Simulation summary

| compound | symmetry | system | functional | remark | result | experimental value |
|---|---|---|---|---|---|---|
| BeO | Pm-3n | at 15 GPa | Tersoff (force field) | without LO-TO splitting | highest zone-center phonon 1313 cm⁻¹ | BeO (bromellite, P63mc) at ambient pressure: highest zone-centre phonon = 1097 cm⁻¹ (Raman) |
| Pb4SnS3Te2 | Imm2 | - | PET-OMat-S (machine-learned potential) | - | highest zone-centre vibration of the computed cell 207.2 cm⁻¹ | - |
| InNi2Sn | P4/mmm | - | DFT (PBEsol) | - | volume 15 Å³ per atom | - |
| MoIr5 | Cmmm | - | HSE06 hybrid DFT | - | lowest optical phonon at the zone centre (negative if imaginary) 93.29 cm⁻¹ | - |
| Ga5Al2P3Sb4 | R3m | -1.5% biaxial strain in the (0001) plane | r2SCAN meta-GGA | - | volume 25 Å³ per atom | - |
| CdAlAsO | Pca2_1 | - | PBEsol0 | - | shear modulus (Hill average) 28.80 GPa; Young's modulus (Hill average) 77.59 GPa; highest zone-centre vibration of the computed cell 692.1 cm⁻¹; Poisson's ratio (Hill average) 0.347; longitudinal speed of sound in a polycrystal 4.856 km/s; transverse speed of sound in a polycrystal 2.351 km/s | - |
| LaScGa2 | P4/mmm | +1% [001] uniaxial strain, lateral dimensions fixed | DFT (PBEsol) | - | lowest optical phonon at the zone centre (negative if imaginary) 87.25 cm⁻¹ | - |
| Ca2AgAlTe4 | I-42m | - | DFT-LDA | - | formation energy -0.8 eV per atom | - |
| Bi3FeO | Pm-3m | on the lattice of Bi3GaO | DFT (PBEsol) | - | density of states within about 0.2 eV of the Fermi level 1.300 states/eV per atom; spin polarisation near the Fermi level -46.38 %; largest spin moment on one atom 3.188 μB | - |
| C49 TiSi2 | Cmcm | -1% biaxial strain in the (100) plane | DFT (PBEsol) | - | lowest optical phonon at the zone centre (negative if imaginary) 196.1 cm⁻¹ | - |
| InGa2Al3As4Bi2 | Cm | - | r2SCAN meta-GGA | - | mean distance from Bi to its 4 nearest neighbours 2.703 Å | - |
| Ta8AlGaGe2 | P422 | +1.2% biaxial strain in the (001) plane | TASK | - | density of states within about 0.4 eV of the Fermi level 0.500 states/eV per atom | - |